Computed values

orthorhombic Ag1 P1 S1 (#62) (+2.4% biaxial strain in the (001) plane, other dimensions held) was studied in PBEsol, where its theoretical bandgap equals 0.00 eV.